DFT results

Crystal & Case & Functional & Remark & Ga 2p3/2 BE (vs. E$_{vac}$ of the adsorbate-free surface, one-point calibration to experiment) [eV] \\
\hline
pristine surface of amorphous InGaZnO$_4$ & surface Ga atom (bonded to 3 O, and to Cl of the adsorbate; 1.1 Å below the adsorbate-free surface's top heavy atom) beside reacted SiCl4 (split into Cl3Si (on O and Zn) and Cl (on Ga)), θ = 0.86 nm⁻² & HSE06 ΔSCF on r2SCAN+rVV10 geometries & its lab check passed, but had no case like this; one small patch, and a learned potential made the glass; its calibration, in a metal, may not carry over; other products may be lower & 1123.81 \\